Calculations on H₃O⁺-mediated hydrolysis of the Si–C bond of the SiC or SiCO model cluster Si(OH)F₂-CH₂SiH₃ in water (3 additional explicit water molecules, 1 M etchant, associative mechanism) with ωB97M-V/SMD//B3LYP-D4 (remark: this method missed its lab check; a structure keeps a stray imaginary mode; probably too high, as the hydronium must stay beside the bond) yield an electronic energy of INT (adduct) relative to infinitely separated reactants of -16.5 kJ mol⁻¹.